DFT results

Calculations on the (11-20) surface of InGaSb2 in P3m1 (4.5 Å film) with PBEsol yield a valence band maximum below the vacuum level of 5.1 eV.
Calculations on tin carbide (SnC) in P6$_{3}$mc (under +0.8% of biaxial strain in the (0001) plane) with PBEsol0 yield a calculated largest spacing between adjacent energy levels near the Fermi level of 2.326 eV and a calculated gap between the highest occupied and lowest unoccupied levels of 2.326 eV.